According to rev-vdW-DF2, Al(iPr-amd)(C2H5) adsorbed on Al-terminated NiAl(100) (iPr-amd: N,N'-diisopropylacetamidinate) (remark: this method missed its lab check) has an energy of formation from Al(s), CH<sub>4</sub>(g), NH<sub>3</sub>(g) and H<sub>2</sub>(g) of 4.60 eV. According to LAK on r2SCAN geometries, a Zn atom (bonded to 3 O and 1 H; to 4 O without the defect; 1.74 Å from the defect) at an O vacancy with one H 3.2 Å away (charge -1; as H on metal; the missing O was bonded to 1 In, 1 Ga and 2 Zn; the metals nearest to the vacant site are Ga at 1.5 Å, In at 1.9 Å, Zn at 2.2 Å, In at 3.0 Å and In at 3.6 Å) in a-InGaZnO (In:Ga:Zn = 2:1:2) (remark: such values missed their lab check; a learned potential made the glass; metals trap two of the electrons, and in HSE06 such forms are almost never as stable as charge +1) has a ⁶⁷Zn NQCC (C_Q) of 35.2 MHz. According to r2SCAN on r2SCAN+rVV10 geometries, an I atom (bonded to Hf) of intact adsorbed HfI4 on bare (-111) surface of monoclinic HfO<sub>2</sub> (areal coverage of 0.76 per square nanometer) has a Bader charge on I in the ground state of -0.55 e, a q<sub>Bader</sub>(I) with the core hole (hole charge included) of 0.12 e and an adsorbate's uptake of Bader electrons in response to core ionisation (overstates the charge transfer) of 0.24. At the r2SCAN on HSE06 geometries level, a B vacancy neighboring a N-on-B antisite defect in hexagonal BN (at the measured lattice, charge 0, spin 1/2, about Cs symmetry, nucleus: B with 3 N at 1.38 to 1.55 Å, 3.7 Å from the atom with the most spin) shows a nuclear quadrupole coupling constant of ¹¹B of 2.96 MHz and an integrated spin magnetization in the atom's Voronoi volume of 0.009 electrons.